At the r2SCAN+rVV10 level, melt-quenched amorphous 25.8B₂O₃·50.3SiO₂·23.9TiO₂ (remark: a learned potential made the glass) shows an electronic dielectric constant of 2.57 and a static dielectric constant of 5.14.
At the r2SCAN+rVV10 level, melt-quenched amorphous Al₀.₆₆Si₀.₂₈Hf₀.₀₆O₁.₀₉₄N₀.₃₈₄ (remark: a learned potential made the glass) shows a density of 3.499 g/cm³, a Young's modulus of 163.890 GPa, a mean coordination of the cations of 4.448, a mean bond length of 1.823 Å and a formation energy of -2.625 eV/atom.